Computed values

N2* on Si-terminated C54-TiSi2(111); detailed balance with unit sticking on optB88-vdW//rev-vdW-DF2 (remark: the same calculation in rev-vdW-DF2 missed its lab check on binding energies); log10 k_des (s⁻¹) at 200 °C 12.3; log10 k_des (s⁻¹) at 300 °C 12.8; log10 k_des (s⁻¹) at 400 °C 13.1
amorphous SiO2 with 4.1 OH/nm², reaction O-H* + Zr(NMe2)4 → O-Zr(NMe2)3* + HNMe2 (Zr(NMe2)4 = tetrakis(dimethylamido)zirconium) at a full inhibitor layer of bis(dimethylamino)dimethylsilane (bound by SiMe2(NMe2)2 + H* → SiC4H12N* + C2H7N; 2.1 per nm²), less one molecule per cell,, at a gas pressure of 10 Pa, in a 1.45 nm² simulation cell; transition-state theory on optB88-vdW//r2SCAN+rVV10 (remark: not checked against measurements; an upper limit; one patch of a glass that a learned potential made; the reference layer relaxed to a lower form; the slab has a lower form; with estimated vibrations); log10 of the site-normalized net reaction rate in s⁻¹ at 150 °C, with competing channels neglected 4.2; log10 of the site-normalized net reaction rate in s⁻¹ at 250 °C, with competing channels neglected 4.1; log10 of the site-normalized net reaction rate in s⁻¹ at 350 °C, with competing channels neglected 4.1
clean amorphous HfO2 surface, etch step CH2F2(g) → CH2F (on 1 Hf and 1 O) + F (on 1 Hf) (CH2F2 breaking its C-F bond), 1.19 nm² slab cell; transition-state theory on RPBE//r2SCAN+rVV10 (remark: not checked against measurements; one patch of a glass that a learned potential made); log10(rate/s⁻¹) per free site, from the gas at 1 Torr and 250 °C -5.3; log10(rate/s⁻¹) per free site, from the gas at 1 Torr and 600 °C -2.4; log10 of the rate coefficient in s⁻¹ for crossing the activation barrier from the adsorbed state, 25 °C -2.4; log10 of the rate coefficient in s⁻¹ for crossing the activation barrier from the adsorbed state, 250 °C 3.8
AlN(10-10), with one F on each top Al and one H on each top N, after replacing 6.5 N per nm² by 3 F each, reaction N(surface) + 3/2 F2(g) → 3 F(surface) + 1/2 N2(g), 0.93 nm² slab cell; RPBE//r2SCAN+rVV10 (remark: not checked against measurements; a rebuilt layer, which a real surface needn't reach); coverage-averaged reaction energy, 0 → this coverage -9.92 eV
a shorted capacitor of monoclinic (P21/c) HfO2 (001) between Mo(110) electrodes, 8 cation planes thick, clamped to the polar phase's lattice, twofold axis a along the polar phase's long axis, bcc Mo strained to fit the film, abrupt single-domain model; r2SCAN+rVV10 (remark: not checked against measurements); principal strain ε_min of the electrode constrained to the film lattice (negative if compressive) 0.3 %; maximum in-plane principal strain applied to the electrode to match the film (positive for tension) 2.1 %
SiH2(NEt2)2 adsorbed on hydroxylated anatase TiO2(001), with 4.7 terminal OH per nm², coverage 0.39 per nm², intact; ωB97M-V//r2SCAN+rVV10 (remark: not checked against measurements; the real surface's reconstruction is left out; at best metastable, as a reacted form is lower in r2SCAN+rVV10); energy of adsorption, negative when adsorption is favorable -0.92 eV
ZnS (P63mc), I3 (T2) stacking fault on (0001), repeated every 50 Å; r2SCAN (remark: not checked against measurements; a shift away from the gap comes only from the repetition); calculated BGN 0.011 eV; ΔE_VBM (E_VBM minus that of the perfect crystal) -0.001 eV; conduction band offset relative to the perfect crystal (positive upward) -0.013 eV
fluorinated silica glass (SiOF) at 7 at.% F (simulated as Si36F8O68), one Kr atom, at the minimum-energy site of one simulation cell, centre 3.19 Å from the closest atom of the guest-free glass, closest contact Kr···O = 3.27 Å; rev-vdW-DF2 on r2SCAN+rVV10 geometries (remark: not checked against measurements; the glass is a bond-switching model); insertion energy (from the gas phase, negative when bound) -0.25 eV
reaction between surface-bound Ta(CH3O)2(NH) and one hydrogen adatom to give Ta(CH3O)(NH) and CH3OH, both adsorbed, on the N-terminated (10-11) face of epsilon-phase TaN; RPBE//rev-vdW-DF2 (remark: the saddle is only one stage's, and another may be higher; DFT didn't follow the whole path); E_act vs. separately adsorbed reactants 2.77 eV
Si-terminated hexagonal MoSi2(10-11) with adsorbed Mo(C6H6)2; rev-vdW-DF2 (remark: this method missed its lab check); E_ad (negative = bound) -1.23 eV; formation energy, ΔE_form, using solid Mo, CH4 gas and H2 gas as references 12.99 eV
gas-phase reaction Pt(CH3)3Cp → Pt(CH3)Cp + C2H6; transition-state theory on CCSD(T)//PBE0-D3(BJ) with Lindemann falloff (remark: the same calculation in ωB97M-V missed its lab check on main-group rates); common logarithm of the gas-phase rate coefficient in s⁻¹ at 300 °C, N2 pressure 100 Pa -5.6
gaseous HfCl3(OAc), name: (acetato)trichlorohafnium; ωB97X-D3(BJ); smallest angle between Hf–Cl and Hf–O bonds at the same Hf atom 90 deg; maximum Cl-Hf-O angle 149 deg; O–Hf–O interatomic angle 60 deg
aqueous Ga-O scission with HCl as the etching species (GaF2(H2O)-OGa(OH)2(H2O) cluster for Ga2O3), 3 additional explicit water molecules, 1 M preassociated etchant, incoming ligand binds to the metal first; ωB97M-V/SMD//B3LYP-D4 (remark: this method missed its lab check; includes the metal's uptake of water; the metal may hold too few waters; forms with a further bridge, which can be much lower, were left out); electronic energy of the pre-reaction complex with respect to the separated reactants -111.0 kJ/mol; E_el(TS1, Ga-Cl formation) − E_el(separated reactants) -77.0 kJ/mol; E_el(intermediate) − E_el(separated reactants) with the bond intact and a new non-H2O ligand on the metal -114.7 kJ/mol; TS2 electronic energy (Ga-O bond breaks, vs. free reactants) -97.7 kJ/mol; electronic energy of the post-reaction complex with respect to the separated reactants -109.4 kJ/mol
tetragonal P42/nmc HfO2 with Ga substituting 18.8% of the cation sites and charge-compensating vacancies on 4.69% of the O sites, fully relaxed, single Hf26Ga6O61 SQS; HSE06 (remark: not checked against measurements; the tetragonal cell is distorted, and is tetragonal only on average); average ion-clamped dielectric constant ε_∞ 4.22
dissociative ionization of gaseous MoF4(NH2) into MoF3(NH2) + F⁺ + 2 e⁻ by electron impact; B2GP-PLYP-D3(BJ)//ωB97X-D3(BJ) (remark: not checked against measurements); E_th (thermochemical, 0 K) 22.02 eV
pseudomorphic Ag on Nb(100), 3 monolayers; r2SCAN+rVV10; workfunction 4.25 eV; closest film–substrate contact to Nb, first film layer 2.89 angstrom; Bader charge per atom in the first layer -0.44 e; surface-layer spin moment per atom, magnitude, from Hirshfeld analysis 0.00 μ_B; d-band center of the top layer relative to the Fermi level -4.15 eV
c-Ge (Fd-3m) at a substitutional As doping level of 3.4×10²⁰ cm⁻³ (atomic fraction 0.781%), neutral dopants in a periodic supercell, undoped r2SCAN lattice parameters, without SOC, CBM taken at L; TASK on r2SCAN geometries (remark: the same calculation in HSE06 missed its lab check; the Fermi level is uncertain; the sampled k-points may miss some valleys); ε_F − ε_v 1.036 eV; blue shift of the absorption edge 0.350 eV
the gas-phase dissociation CF3CH2OH⁺ → CF2CH2OH⁺ + F, parent molecule: 2,2,2-trifluoroethanol; ωB97M-V//ωB97X-D3(BJ) (remark: not checked against measurements); dissociation energy D_0 2.26 eV
gas-phase reaction GaCl2(NHtBu) → GaCl2(NH2) + Me2C=CH2; PBE0-D3(BJ) (remark: not checked against measurements); one-step enthalpic barrier at 298 K 277.8 kJ/mol; Δ‡S (one step, 298 K, 1 bar) 6 J/(mol K)
gas-phase dissociation IrCp(CO)(NCMe) → Ir(CO)(NCMe) + Cp, NCMe: acetonitrile; B2GP-PLYP-D3(BJ)//ωB97X-D3(BJ) (remark: not checked against measurements); bond cleavage energy at 0 K 3.33 eV
low-density a-InGaZnO4 (ρ = 5.24 g/cm³), O atom (bonded to 2 Ga and 1 Zn at 1.83 to 1.93 Å), pristine, quenched model 3; r2SCAN with semicore states (remark: such values missed their lab check; a learned potential made the glass); ¹⁷O QCC (C_Q) 4.15 MHz
amorphous indium gallium oxide (1:5 In:Ga) with one O replaced by N, O site, originally CN = 3 with r(O–Ga) = 1.83, 1.85 Å and r(O–In) = 2.13 Å; HSE06 (remark: a learned potential made the glass; not checked against measurements, and a related check on crystals missed; a single hole may be bound too weakly; one site in one model); effective correlation energy U_eff 0.69 eV
Sc/Ta-codoped HfO2 in the antipolar Pbca phase, 12.5 cation% Sc and 12.5 cation% Ta, fully relaxed, single Hf24Sc4Ta4O64 SQS; PBEsol (remark: not checked against measurements); smallest pseudocubic lattice constant 4.966 angstrom; second-longest pseudocubic lattice parameter 5.028 angstrom; maximum pseudocubic lattice parameter 5.195 angstrom
dissociation of adsorbed SiFI3 into SiFI2* and I* on Si-terminated t-WSi2(112) (tetragonal); harmonic transition-state theory on RPBE//rev-vdW-DF2 (remark: the surface itself rearranges; the saddle is mainly another motion than the bond's breaking); log₁₀(k_−1/s⁻¹), reverse step, per site with θ = 1 for each reacting adsorbate, T = 300 °C -4.1